Computed values

| compound | space group | functional | C45 [GPa] | C46 [GPa] | C56 [GPa] |
|---|---|---|---|---|---|
| Mn5SnP6O24 | P1 | r²SCAN+U | 0.6 | 0.3 | -8.6 |